[LC-ωPBE-D3(BJ)/SMD//B3LYP-D4] the aqueous cleavage of the Si-N bond of Si(NH2)2(OH)-NHSiH3 (a cluster model of silicon nitride) by acetic acid, 3 further explicit waters, etchant at 1 mol/L, associative path (remark: this method missed its lab check): Gibbs energy of the seventh transition state relative to the separated reactants (Si-N breaks, 25 °C) = 10.4 kJ/mol, Gibbs energy of the product complex relative to the separated reactants (25 °C) = -53.1 kJ/mol